Computed values

1. tetragonal Co₂RuPd₂Si₅ in P4mm: PBEsol density of states within about 0.2 eV of the Fermi energy 0.527 states/eV per atom
2. rhombohedral CuTlF₄ in R3̄m: PBE density of states within about 0.2 eV of the Fermi energy 0.606 states/eV per atom, spin polarisation of the electronic states near the Fermi level -78.54 %, maximum local spin moment 0.365 μB
3. cubic AgPb in Pm3̄m: vdW-DF-C09 density of states within about 0.2 eV of the Fermi energy 0.343 states/eV per atom, mean Fermi velocity ⟨vF⟩ 11.46 10⁵ m/s, shear modulus (VRH average) 11.35 GPa, VRH Young's modulus 32.33 GPa, elastic constant C11 76.20 GPa, elastic constant C12 67.61 GPa
4. rhombohedral CuAl₃ in R3̄m, +1.5% biaxial strain in the (11-20) plane, other dimensions held: PBE density of states within about 0.2 eV of the Fermi energy 0.360 states/eV per atom, E(ε) − E(0) 3.542 meV atom⁻¹
5. MgSnAs2 in R3m: LDA (remark: doubtful) density of states within about 0.2 eV of the Fermi energy 0.072 states/eV per atom
6. orthorhombic HfTiN₂ in Pmmn: r²SCAN density of states within about 0.2 eV of the Fermi energy 0.316 states/eV per atom
7. FeCoNi in P3m1, +1.5% biaxial strain in the (0001) plane, other dimensions held: PBE density of states within about 0.2 eV of the Fermi energy 1.276 states/eV per atom, mean Fermi velocity ⟨vF⟩ 2.339 10⁵ m/s, spin polarisation of the electronic states near the Fermi level -74.94 %, maximum local spin moment 2.554 μB, E(ε) − E(0) 6.900 meV atom⁻¹, ⟨σ∥⟩ (tension positive) 6.323 GPa
8. orthorhombic FeCoB₂ in Amm2, +3% shear strain between [001] and [100]: PBE density of states within about 0.2 eV of the Fermi energy 0.625 states/eV per atom, mean Fermi velocity ⟨vF⟩ 2.076 10⁵ m/s, spin polarisation of the electronic states near the Fermi level -31.26 %, maximum local spin moment 0.993 μB, E(ε) − E(0) 4.135 meV atom⁻¹, shear component of the stress tensor 5.639 GPa
9. MoTe₂, 2D sheet, +2% uniaxial strain in its plane, at right angles to a shortest lattice vector: LDA (remark: doubtful) density of states within about 0.2 eV of the Fermi energy 0.256 states/eV per atom
10. tetragonal Cr₂As in P4/nmm: PBEsol (remark: doubtful) density of states within about 0.2 eV of the Fermi energy 0.698 states/eV per atom, spin polarisation of the electronic states near the Fermi level -38.31 %, maximum local spin moment 1.347 μB; vs measured: ordered moment 1.2 μB (for Cr, 77 K, Cr II site)
11. hexagonal TaAs in P6̄2m: LAK density of states within about 0.2 eV of the Fermi energy 0.323 states/eV per atom
12. C15 ZrV₂ in Fd3̄m, on the lattice of ZrMo2: PBE+rVV10L density of states within about 0.2 eV of the Fermi energy 2.661 states/eV per atom
13. rhombohedral NaMoO₂ in R3̄m: r²SCAN density of states within about 0.2 eV of the Fermi energy 0.261 states/eV per atom, mean Fermi velocity ⟨vF⟩ 6.703 10⁵ m/s
14. cubic ZnPb₃ in Fm3̄m: revPBE density of states within about 0.2 eV of the Fermi energy 0.505 states/eV per atom, mean Fermi velocity ⟨vF⟩ 9.670 10⁵ m/s
15. rhombohedral Mn₂Se₃ in R3̄: PBEsol density of states within about 0.2 eV of the Fermi energy 0.628 states/eV per atom, maximum local spin moment 2.521 μB
16. tetragonal W₂MoC₃Si₃ in I4mm: optB88-vdW density of states within about 0.2 eV of the Fermi energy 0.392 states/eV per atom